Task: estimate the DFT-r2SCAN result for LaAu2Si2 (space group I4/mmm).
Answer: CIE 1976 lightness 78, a* coordinate in CIELAB color space -2, CIELAB b* 0.00 and CIELAB chroma 2

Q: What does DFT-r2SCAN give for Ca4Au3Bi (space group I4/mmm)?
A: The CIE 1976 lightness is 84, the a* coordinate in CIELAB color space is -1, the CIELAB b* is 11 and the CIELAB chroma is 11.